Simulation summary

When VW4Si3 (I4/mcm) is calculated with PBEsol, the volume is 13.8 A^3/atom.
When SnPbLi2S2Se2 (#3) is calculated with PET-OMat-S (machine-learned potential) (remark: doubtful), the volume is 24.7 A^3/atom.
We ran r2SCAN on AlIr4Nb (#216) and found that its volume is 15.8 A^3/atom.
When C10H8Br2Cl2N2Pt (#2) is calculated with rVV10, the lowest optical phonon frequency at Γ (imaginary shown as negative) is 39.96 cm-1.
We ran PET-MAD-S 1.6 (machine-learned potential) on magnesium scandium sulfide thiospinel (+1.5% uniaxial deformation along [001]) and found that its total energy per atom referenced to zero strain is 0.865 meV/atom and its uniaxial tensile stress (negative in compression) is 0.888 GPa.
When AsNO (Cc) (on the lattice of PNO) is calculated with HSE06, the mean nearest-neighbor separation is 1.720 angstrom and the average nearest-neighbor distance at the 4-coordinate As site is 1.729 angstrom.
When K3BrI2 (#44) is calculated with PET-OMAD-S (machine-learned potential) (remark: without LO-TO splitting), the highest Γ-point phonon frequency is 121 cm-1.
When ordered Mg0.5Cd0.5S (#115) is calculated with GLLB-SC, the calculated Eg is 3.66 eV.